First-principles data

Formula	Symmetry	Theory	Shear modulus [GPa]	Young's modulus (Y) [GPa]
ThOsTa2O3	Cmme	DFT-r2SCAN	89	233
Co2VO5	No. 9	r2SCAN+U	70	184
Li11CoGa4	No. 215	DFT-r2SCAN	23	56
CaCrSb	No. 62	r2SCAN+rVV10	34	85
Tl2TeO6	P212121	r2SCAN+rVV10	38	103
black dioptase (copper metasilicate)	-	r2SCAN+U+rVV10	34	91
Li2BeCl4	I-42m	DFT-r2SCAN	8	21
ScCrO4	I41/amd	r2SCAN+U	50	137